DFT results

gaseous SiCl(OMe)3, name: chlorotrimethoxysilane; binary-encounter-Bethe (BEB) theory on Hartree-Fock orbitals with an ωB97M-V threshold (remark: not checked against measurements); Maxwellian-averaged ionization rate coefficient at an electron temperature of 2 eV 2.1e-16 m³/s; Maxwellian-averaged ionization rate coefficient at an electron temperature of 3 eV 2.1e-15 m³/s; Maxwellian-averaged ionization rate coefficient at an electron temperature of 5 eV 1.7e-14 m³/s; Maxwellian-averaged ionization rate coefficient at an electron temperature of 10 eV 1e-13 m³/s
gaseous GeMe3(NH2), name: aminotrimethylgermane; binary-encounter-Bethe (BEB) theory on Hartree-Fock orbitals with an ωB97M-V threshold (remark: not checked against measurements); Maxwellian-averaged ionization rate coefficient at an electron temperature of 2 eV 3.4e-16 m³/s; Maxwellian-averaged ionization rate coefficient at an electron temperature of 3 eV 2.8e-15 m³/s; Maxwellian-averaged ionization rate coefficient at an electron temperature of 5 eV 1.9e-14 m³/s; Maxwellian-averaged ionization rate coefficient at an electron temperature of 10 eV 1e-13 m³/s
gaseous Ru(acac), name: (acetylacetonato)ruthenium; binary-encounter-Bethe (BEB) theory on Hartree-Fock orbitals with an ωB97M-V threshold (remark: not checked against measurements; Hartree-Fock's electronic state may differ from DFT's; a ground state's spin is unsure); Maxwellian-averaged ionization rate coefficient at an electron temperature of 2 eV 1.2e-15 m³/s; Maxwellian-averaged ionization rate coefficient at an electron temperature of 3 eV 6.5e-15 m³/s; Maxwellian-averaged ionization rate coefficient at an electron temperature of 5 eV 3.3e-14 m³/s; Maxwellian-averaged ionization rate coefficient at an electron temperature of 10 eV 1.5e-13 m³/s
gaseous Co(C2H4), name: (ethylene)cobalt; binary-encounter-Bethe (BEB) theory on Hartree-Fock orbitals with an ωB97M-V threshold (remark: not checked against measurements; its ionization threshold is unsure; Hartree-Fock's electronic state may differ from DFT's; a ground state's spin is unsure; spin-contaminated); Maxwellian-averaged ionization rate coefficient at an electron temperature of 2 eV 1.8e-15 m³/s; Maxwellian-averaged ionization rate coefficient at an electron temperature of 3 eV 6.9e-15 m³/s; Maxwellian-averaged ionization rate coefficient at an electron temperature of 5 eV 2.5e-14 m³/s; Maxwellian-averaged ionization rate coefficient at an electron temperature of 10 eV 8.5e-14 m³/s
gaseous CrCl4, name: chromium tetrachloride; binary-encounter-Bethe (BEB) theory on Hartree-Fock orbitals with an ωB97M-V threshold (remark: not checked against measurements; its ionization threshold is unsure; Hartree-Fock's electronic state may differ from DFT's); Maxwellian-averaged ionization rate coefficient at an electron temperature of 2 eV 2.9e-16 m³/s; Maxwellian-averaged ionization rate coefficient at an electron temperature of 3 eV 2.7e-15 m³/s; Maxwellian-averaged ionization rate coefficient at an electron temperature of 5 eV 1.9e-14 m³/s; Maxwellian-averaged ionization rate coefficient at an electron temperature of 10 eV 1e-13 m³/s
gaseous Ge(NH2)4, name: tetraaminogermane; binary-encounter-Bethe (BEB) theory on Hartree-Fock orbitals with an ωB97M-V threshold (remark: not checked against measurements); Maxwellian-averaged ionization rate coefficient at an electron temperature of 2 eV 4e-16 m³/s; Maxwellian-averaged ionization rate coefficient at an electron temperature of 3 eV 2.9e-15 m³/s; Maxwellian-averaged ionization rate coefficient at an electron temperature of 5 eV 1.8e-14 m³/s; Maxwellian-averaged ionization rate coefficient at an electron temperature of 10 eV 9.1e-14 m³/s
gaseous MoBr4, name: molybdenum tetrabromide; binary-encounter-Bethe (BEB) theory on Hartree-Fock orbitals with an ωB97M-V threshold (remark: not checked against measurements; its ionization threshold is unsure; Hartree-Fock's electronic state may differ from DFT's); Maxwellian-averaged ionization rate coefficient at an electron temperature of 2 eV 5.5e-16 m³/s; Maxwellian-averaged ionization rate coefficient at an electron temperature of 3 eV 4.5e-15 m³/s; Maxwellian-averaged ionization rate coefficient at an electron temperature of 5 eV 2.9e-14 m³/s; Maxwellian-averaged ionization rate coefficient at an electron temperature of 10 eV 1.5e-13 m³/s
gaseous TaCl5(SMe2), name: pentachloro(dimethyl sulfide)tantalum; binary-encounter-Bethe (BEB) theory on Hartree-Fock orbitals with an ωB97M-V threshold (remark: not checked against measurements; Hartree-Fock's electronic state may differ from DFT's); Maxwellian-averaged ionization rate coefficient at an electron temperature of 2 eV 4.2e-16 m³/s; Maxwellian-averaged ionization rate coefficient at an electron temperature of 3 eV 4.2e-15 m³/s; Maxwellian-averaged ionization rate coefficient at an electron temperature of 5 eV 3.2e-14 m³/s; Maxwellian-averaged ionization rate coefficient at an electron temperature of 10 eV 1.8e-13 m³/s
gaseous As(NH2)3, name: triaminoarsine; binary-encounter-Bethe (BEB) theory on Hartree-Fock orbitals with an ωB97M-V threshold (remark: not checked against measurements); Maxwellian-averaged ionization rate coefficient at an electron temperature of 2 eV 3.9e-16 m³/s; Maxwellian-averaged ionization rate coefficient at an electron temperature of 3 eV 2.7e-15 m³/s; Maxwellian-averaged ionization rate coefficient at an electron temperature of 5 eV 1.6e-14 m³/s; Maxwellian-averaged ionization rate coefficient at an electron temperature of 10 eV 7.9e-14 m³/s
gaseous GeCl(NH2), name: amidochlorogermanium; binary-encounter-Bethe (BEB) theory on Hartree-Fock orbitals with an ωB97M-V threshold (remark: not checked against measurements); Maxwellian-averaged ionization rate coefficient at an electron temperature of 2 eV 2.7e-16 m³/s; Maxwellian-averaged ionization rate coefficient at an electron temperature of 3 eV 2.2e-15 m³/s; Maxwellian-averaged ionization rate coefficient at an electron temperature of 5 eV 1.4e-14 m³/s; Maxwellian-averaged ionization rate coefficient at an electron temperature of 10 eV 6.9e-14 m³/s
gaseous Ir(hfac)(C2H4), name: (ethylene)(hexafluoroacetylacetonato)iridium; binary-encounter-Bethe (BEB) theory on Hartree-Fock orbitals with an ωB97M-V threshold (remark: not checked against measurements; Hartree-Fock's electronic state may differ from DFT's); Maxwellian-averaged ionization rate coefficient at an electron temperature of 2 eV 7e-16 m³/s; Maxwellian-averaged ionization rate coefficient at an electron temperature of 3 eV 4.6e-15 m³/s; Maxwellian-averaged ionization rate coefficient at an electron temperature of 5 eV 2.8e-14 m³/s; Maxwellian-averaged ionization rate coefficient at an electron temperature of 10 eV 1.5e-13 m³/s
gaseous GaMe(OAc), name: (acetato)(methyl)gallium; binary-encounter-Bethe (BEB) theory on Hartree-Fock orbitals with an ωB97M-V threshold (remark: not checked against measurements); Maxwellian-averaged ionization rate coefficient at an electron temperature of 2 eV 4.1e-16 m³/s; Maxwellian-averaged ionization rate coefficient at an electron temperature of 3 eV 2.5e-15 m³/s; Maxwellian-averaged ionization rate coefficient at an electron temperature of 5 eV 1.5e-14 m³/s; Maxwellian-averaged ionization rate coefficient at an electron temperature of 10 eV 7.8e-14 m³/s
gaseous InMe3(SMe2), name: (dimethyl sulfide)trimethylindium; binary-encounter-Bethe (BEB) theory on Hartree-Fock orbitals with an ωB97M-V threshold (remark: not checked against measurements); Maxwellian-averaged ionization rate coefficient at an electron temperature of 2 eV 8.7e-16 m³/s; Maxwellian-averaged ionization rate coefficient at an electron temperature of 3 eV 5.8e-15 m³/s; Maxwellian-averaged ionization rate coefficient at an electron temperature of 5 eV 3.4e-14 m³/s; Maxwellian-averaged ionization rate coefficient at an electron temperature of 10 eV 1.6e-13 m³/s
gaseous IrH(PF3), name: hydrido(trifluorophosphine)iridium; binary-encounter-Bethe (BEB) theory on Hartree-Fock orbitals with an ωB97M-V threshold (remark: not checked against measurements; Hartree-Fock's electronic state may differ from DFT's); Maxwellian-averaged ionization rate coefficient at an electron temperature of 2 eV 5.2e-16 m³/s; Maxwellian-averaged ionization rate coefficient at an electron temperature of 3 eV 3.3e-15 m³/s; Maxwellian-averaged ionization rate coefficient at an electron temperature of 5 eV 1.8e-14 m³/s; Maxwellian-averaged ionization rate coefficient at an electron temperature of 10 eV 8.3e-14 m³/s
gaseous YCl3(OH2), name: aquatrichloroyttrium; binary-encounter-Bethe (BEB) theory on Hartree-Fock orbitals with an ωB97M-V threshold (remark: not checked against measurements; Hartree-Fock's electronic state may differ from DFT's); Maxwellian-averaged ionization rate coefficient at an electron temperature of 2 eV 2.8e-16 m³/s; Maxwellian-averaged ionization rate coefficient at an electron temperature of 3 eV 2.8e-15 m³/s; Maxwellian-averaged ionization rate coefficient at an electron temperature of 5 eV 2e-14 m³/s; Maxwellian-averaged ionization rate coefficient at an electron temperature of 10 eV 1.1e-13 m³/s
gaseous RuH(PF3)4, name: hydridotetrakis(trifluorophosphine)ruthenium; binary-encounter-Bethe (BEB) theory on Hartree-Fock orbitals with an ωB97M-V threshold (remark: not checked against measurements; Hartree-Fock's electronic state may differ from DFT's); Maxwellian-averaged ionization rate coefficient at an electron temperature of 2 eV 2.6e-16 m³/s; Maxwellian-averaged ionization rate coefficient at an electron temperature of 3 eV 2e-15 m³/s; Maxwellian-averaged ionization rate coefficient at an electron temperature of 5 eV 1.5e-14 m³/s; Maxwellian-averaged ionization rate coefficient at an electron temperature of 10 eV 1e-13 m³/s
gaseous GeF3, name: trifluorogermyl radical; binary-encounter-Bethe (BEB) theory on Hartree-Fock orbitals with an ωB97M-V threshold (remark: not checked against measurements); Maxwellian-averaged ionization rate coefficient at an electron temperature of 2 eV 2.3e-17 m³/s; Maxwellian-averaged ionization rate coefficient at an electron temperature of 3 eV 2.7e-16 m³/s; Maxwellian-averaged ionization rate coefficient at an electron temperature of 5 eV 2.7e-15 m³/s; Maxwellian-averaged ionization rate coefficient at an electron temperature of 10 eV 2.1e-14 m³/s
gaseous Mg(NMe2), name: (dimethylamido)magnesium; binary-encounter-Bethe (BEB) theory on Hartree-Fock orbitals with an ωB97M-V threshold (remark: not checked against measurements); Maxwellian-averaged ionization rate coefficient at an electron temperature of 2 eV 1.3e-15 m³/s; Maxwellian-averaged ionization rate coefficient at an electron temperature of 3 eV 6.3e-15 m³/s; Maxwellian-averaged ionization rate coefficient at an electron temperature of 5 eV 2.7e-14 m³/s; Maxwellian-averaged ionization rate coefficient at an electron temperature of 10 eV 1e-13 m³/s
gaseous PHF, name: fluorohydridophosphorus; binary-encounter-Bethe (BEB) theory on Hartree-Fock orbitals with an ωB97M-V threshold (remark: not checked against measurements); Maxwellian-averaged ionization rate coefficient at an electron temperature of 2 eV 1.5e-16 m³/s; Maxwellian-averaged ionization rate coefficient at an electron temperature of 3 eV 1.1e-15 m³/s; Maxwellian-averaged ionization rate coefficient at an electron temperature of 5 eV 6.4e-15 m³/s; Maxwellian-averaged ionization rate coefficient at an electron temperature of 10 eV 3.2e-14 m³/s
gaseous IrH(CO)2, name: dicarbonylhydridoiridium; binary-encounter-Bethe (BEB) theory on Hartree-Fock orbitals with an ωB97M-V threshold (remark: not checked against measurements; Hartree-Fock's electronic state may differ from DFT's); Maxwellian-averaged ionization rate coefficient at an electron temperature of 2 eV 4.6e-16 m³/s; Maxwellian-averaged ionization rate coefficient at an electron temperature of 3 eV 3.1e-15 m³/s; Maxwellian-averaged ionization rate coefficient at an electron temperature of 5 eV 1.7e-14 m³/s; Maxwellian-averaged ionization rate coefficient at an electron temperature of 10 eV 8.2e-14 m³/s
gaseous MnO(OH), name: hydroxooxomanganese; binary-encounter-Bethe (BEB) theory on Hartree-Fock orbitals with an ωB97M-V threshold (remark: not checked against measurements; its ionization threshold is unsure; Hartree-Fock's electronic state may differ from DFT's; spin-contaminated); Maxwellian-averaged ionization rate coefficient at an electron temperature of 2 eV 8e-17 m³/s; Maxwellian-averaged ionization rate coefficient at an electron temperature of 3 eV 7.8e-16 m³/s; Maxwellian-averaged ionization rate coefficient at an electron temperature of 5 eV 5.9e-15 m³/s; Maxwellian-averaged ionization rate coefficient at an electron temperature of 10 eV 3.5e-14 m³/s
gaseous GaMe2(NH3), name: amminedimethylgallium; binary-encounter-Bethe (BEB) theory on Hartree-Fock orbitals with an ωB97M-V threshold (remark: not checked against measurements); Maxwellian-averaged ionization rate coefficient at an electron temperature of 2 eV 1.4e-15 m³/s; Maxwellian-averaged ionization rate coefficient at an electron temperature of 3 eV 6.2e-15 m³/s; Maxwellian-averaged ionization rate coefficient at an electron temperature of 5 eV 2.6e-14 m³/s; Maxwellian-averaged ionization rate coefficient at an electron temperature of 10 eV 1e-13 m³/s
gaseous NBr, name: nitrogen monobromide; binary-encounter-Bethe (BEB) theory on Hartree-Fock orbitals with an ωB97M-V threshold (remark: not checked against measurements; its ionization threshold is unsure); Maxwellian-averaged ionization rate coefficient at an electron temperature of 2 eV 1.2e-16 m³/s; Maxwellian-averaged ionization rate coefficient at an electron temperature of 3 eV 1e-15 m³/s; Maxwellian-averaged ionization rate coefficient at an electron temperature of 5 eV 7.1e-15 m³/s; Maxwellian-averaged ionization rate coefficient at an electron temperature of 10 eV 3.7e-14 m³/s
gaseous WBr4, name: tungsten tetrabromide; binary-encounter-Bethe (BEB) theory on Hartree-Fock orbitals with an ωB97M-V threshold (remark: not checked against measurements; Hartree-Fock's electronic state may differ from DFT's); Maxwellian-averaged ionization rate coefficient at an electron temperature of 2 eV 6.6e-16 m³/s; Maxwellian-averaged ionization rate coefficient at an electron temperature of 3 eV 4.9e-15 m³/s; Maxwellian-averaged ionization rate coefficient at an electron temperature of 5 eV 3.1e-14 m³/s; Maxwellian-averaged ionization rate coefficient at an electron temperature of 10 eV 1.5e-13 m³/s